Pt2Sc3Y2 [C2/m] by r²SCAN → ⟨V_Bader⟩(Y) 20.6 Å^3, ⟨V_Bader⟩(Sc) 16.8 Å^3, ⟨V_Bader⟩(Pt) 36.5 Å^3
OsAgNa2Cl8 [P2/m] by r²SCAN+rVV10 → ⟨V_Bader⟩(Na) 9.1 Å^3, ⟨V_Bader⟩(Ag) 20.2 Å^3, ⟨V_Bader⟩(Os) 13.2 Å^3, ⟨V_Bader⟩(Cl) 29.8 Å^3
MoP2O8 [P2_12_12] by r²SCAN+rVV10 → ⟨V_Bader⟩(Mo) 9.4 Å^3, ⟨V_Bader⟩(P) 2.7 Å^3, ⟨V_Bader⟩(O) 15.2 Å^3
Bi4ZnMgBa2 [I-4m2] by r²SCAN+rVV10 → ⟨V_Bader⟩(Ba) 29.3 Å^3, ⟨V_Bader⟩(Mg) 7.5 Å^3, ⟨V_Bader⟩(Zn) 20.7 Å^3, ⟨V_Bader⟩(Bi) 43.8 Å^3
BaCo2Sn2O7 [C2/m] by r²SCAN+U → ⟨V_Bader⟩(Ba) 22.2 Å^3, ⟨V_Bader⟩(Co) 9.0 Å^3, ⟨V_Bader⟩(Sn) 9.5 Å^3, ⟨V_Bader⟩(O) 12.8 Å^3
Sc2Pd3Cu4 [C2/m] by r²SCAN → ⟨V_Bader⟩(Sc) 9.9 Å^3, ⟨V_Bader⟩(Pd) 18.4 Å^3, ⟨V_Bader⟩(Cu) 13.9 Å^3
Zn2CuSc [Cmcm] by r²SCAN → ⟨V_Bader⟩(Sc) 11.8 Å^3, ⟨V_Bader⟩(Cu) 16.5 Å^3, ⟨V_Bader⟩(Zn) 17.0 Å^3
Bi6CaBa3Se13 [P2_1/m] by r²SCAN+rVV10 → ⟨V_Bader⟩(Ba) 26.9 Å^3, ⟨V_Bader⟩(Ca) 14.1 Å^3, ⟨V_Bader⟩(Bi) 24.4 Å^3, ⟨V_Bader⟩(Se) 34.1 Å^3
Sn2Au3Ag2 [C2/m] by r²SCAN → ⟨V_Bader⟩(Ag) 17.9 Å^3, ⟨V_Bader⟩(Au) 21.4 Å^3, ⟨V_Bader⟩(Sn) 20.8 Å^3
Ga6TaHf [P4/mmm] by r²SCAN → ⟨V_Bader⟩(Hf) 14.6 Å^3, ⟨V_Bader⟩(Ta) 16.5 Å^3, ⟨V_Bader⟩(Ga) 16.3 Å^3
VMgNaCl6 [P-31c] by r²SCAN+U → ⟨V_Bader⟩(Na) 9.6 Å^3, ⟨V_Bader⟩(Mg) 5.5 Å^3, ⟨V_Bader⟩(V) 9.3 Å^3, ⟨V_Bader⟩(Cl) 30.8 Å^3
RuBr3F [P2/c] by r²SCAN+rVV10 → ⟨V_Bader⟩(Ru) 13.7 Å^3, ⟨V_Bader⟩(Br) 32.8 Å^3, ⟨V_Bader⟩(F) 14.2 Å^3
Ba14LiNa14N6 [Fm-3m] by r²SCAN → ⟨V_Bader⟩(Na) 50.3 Å^3, ⟨V_Bader⟩(Li) 3.8 Å^3, ⟨V_Bader⟩(Ba) 42.2 Å^3, ⟨V_Bader⟩(N) 21.5 Å^3
pyrite-type zinc diselenide by r²SCAN → ⟨V_Bader⟩(Zn) 12.5 Å^3, ⟨V_Bader⟩(Se) 25.1 Å^3
In3Sc5Sr [P6_3/mcm] by r²SCAN → ⟨V_Bader⟩(Sc) 15.4 Å^3, ⟨V_Bader⟩(Sr) 19.5 Å^3, ⟨V_Bader⟩(In) 42.5 Å^3
AgBi2SnSe4 [P2/m] by r²SCAN+rVV10 → ⟨V_Bader⟩(Ag) 20.8 Å^3, ⟨V_Bader⟩(Bi) 25.0 Å^3, ⟨V_Bader⟩(Sn) 23.1 Å^3, ⟨V_Bader⟩(Se) 28.2 Å^3
Ga2Ni4Ca [P4_2/mnm] by r²SCAN → ⟨V_Bader⟩(Ca) 12.5 Å^3, ⟨V_Bader⟩(Ni) 13.8 Å^3, ⟨V_Bader⟩(Ga) 15.3 Å^3
Bi2FeHf3Sc3 [P-62m] by r²SCAN → ⟨V_Bader⟩(Sc) 13.3 Å^3, ⟨V_Bader⟩(Hf) 21.0 Å^3, ⟨V_Bader⟩(Fe) 26.2 Å^3, ⟨V_Bader⟩(Bi) 37.8 Å^3
Y3Ni3Zn [Cmcm] by r²SCAN → ⟨V_Bader⟩(Y) 16.6 Å^3, ⟨V_Bader⟩(Ni) 20.9 Å^3, ⟨V_Bader⟩(Zn) 18.9 Å^3
Sc5P4Se [I4/m] by r²SCAN → ⟨V_Bader⟩(Sc) 10.6 Å^3, ⟨V_Bader⟩(P) 27.5 Å^3, ⟨V_Bader⟩(Se) 27.6 Å^3
potassium magnesium vanadate (KMgVO4) [R-3] by r²SCAN → ⟨V_Bader⟩(K) 20.3 Å^3, ⟨V_Bader⟩(Mg) 4.6 Å^3, ⟨V_Bader⟩(V) 7.4 Å^3, ⟨V_Bader⟩(O) 16.4 Å^3
YbSe2 [P4/nmm] by r²SCAN → ⟨V_Bader⟩(Yb) 15.1 Å^3, ⟨V_Bader⟩(Se) 26.5 Å^3
Ge2SiO6 [C2/c] by r²SCAN → ⟨V_Bader⟩(Ge) 7.7 Å^3, ⟨V_Bader⟩(Si) 2.8 Å^3, ⟨V_Bader⟩(O) 18.8 Å^3
Bi3Pd4SrBa2 [P-4m2] by r²SCAN+rVV10 → ⟨V_Bader⟩(Ba) 28.1 Å^3, ⟨V_Bader⟩(Sr) 19.1 Å^3, ⟨V_Bader⟩(Pd) 25.4 Å^3, ⟨V_Bader⟩(Bi) 30.7 Å^3
PdCo3Sb8 [P2/m] by r²SCAN → ⟨V_Bader⟩(Co) 13.5 Å^3, ⟨V_Bader⟩(Pd) 19.3 Å^3, ⟨V_Bader⟩(Sb) 24.1 Å^3
Co2MnHf [Fm-3m] by r²SCAN → ⟨V_Bader⟩(Hf) 12.8 Å^3, ⟨V_Bader⟩(Mn) 12.3 Å^3, ⟨V_Bader⟩(Co) 14.9 Å^3
C17H14BFN2O2 [P21] by r²SCAN+rVV10 → ⟨V_Bader⟩(C) 11.0 Å^3, ⟨V_Bader⟩(H) 6.2 Å^3, ⟨V_Bader⟩(B) 1.4 Å^3, ⟨V_Bader⟩(O) 13.7 Å^3, ⟨V_Bader⟩(N) 13.2 Å^3, ⟨V_Bader⟩(F) 15.5 Å^3
Ti3ScSb2 [I4mm] by r²SCAN → ⟨V_Bader⟩(Sc) 12.2 Å^3, ⟨V_Bader⟩(Ti) 14.2 Å^3, ⟨V_Bader⟩(Sb) 32.8 Å^3
Ca2RbCsP2 [P4mm] by r²SCAN+rVV10 → ⟨V_Bader⟩(Cs) 41.4 Å^3, ⟨V_Bader⟩(Rb) 32.1 Å^3, ⟨V_Bader⟩(Ca) 15.3 Å^3, ⟨V_Bader⟩(P) 47.8 Å^3
iron disilicide (FeSi2) [C2/m] by r²SCAN → ⟨V_Bader⟩(Fe) 11.8 Å^3, ⟨V_Bader⟩(Si) 12.2 Å^3
VCs2OF5 [I4mm] by r²SCAN → ⟨V_Bader⟩(Cs) 35.0 Å^3, ⟨V_Bader⟩(V) 6.0 Å^3, ⟨V_Bader⟩(O) 16.5 Å^3, ⟨V_Bader⟩(F) 15.9 Å^3
K4La3ScTe8 [R-3m] by r²SCAN+rVV10 → ⟨V_Bader⟩(K) 22.6 Å^3, ⟨V_Bader⟩(La) 23.6 Å^3, ⟨V_Bader⟩(Sc) 12.7 Å^3, ⟨V_Bader⟩(Te) 52.0 Å^3